{"compound": "NH2/H-terminated AlN(10-10) (one NH2 on each top-layer Al, one H on each top-layer N)", "system": "W atom (bonded to 6 F, and to N of the surface) of intact adsorbed WF6, at a coverage of 1.08/nm²", "method": "r2SCAN ΔSCF on r2SCAN+rVV10 geometries", "remark": "not checked against measurements; at best metastable, as a reacted form is lower; a bond of the surface opens; less sure for a transition metal in a compound", "initial-state part of BE(W 4f7/2) − BE(4f7/2 of W bonded to 6 F in WF6 gas) [eV]": -3.40}
{"compound": "OH/H-terminated GaAs(110) (one OH on each top-layer Ga, one H on each top-layer As)", "system": "W atom (in F5W; bonded to 5 F, and to O of the surface) of the adsorbed product of the step O-H* + WF6 → O-WF5* + HF, at a coverage of 0.74/nm²", "method": "r2SCAN ΔSCF on r2SCAN+rVV10 geometries", "remark": "not checked against measurements; the surface is metastable, as it has a lower form; the product may have lower forms; less sure for a transition metal in a compound", "initial-state part of BE(W 4f7/2) − BE(4f7/2 of W bonded to 6 F in WF6 gas) [eV]": -1.74}
{"compound": "hydroxylated monoclinic HfO2(-111) surface (2.3 terminal OH/nm², 2.3 bridging OH/nm²)", "system": "W atom (in Cl5W; bonded to 5 Cl, and to O of the surface) of reacted WCl6 (split into Cl5W (on Hf and O) and Cl (on Hf)), at a coverage of 0.76/nm²", "method": "r2SCAN ΔSCF on r2SCAN+rVV10 geometries", "remark": "not checked against measurements; other products may be lower; less sure for a transition metal in a compound", "initial-state part of BE(W 4f7/2) − BE(4f7/2 of W bonded to 6 Cl in WCl6 gas) [eV]": -0.82}